DFT results

compound, symmetry, case, method, lowest optical phonon at the zone centre (negative if imaginary) [cm⁻¹]
rhombohedral SnPbS2, "R-3m, No. 166", -, LDA, 53.46
orthorhombic ZnCdO2, "Pmc21, No. 26", +2.25% biaxial strain in the (010) plane, PBEsol, 60.14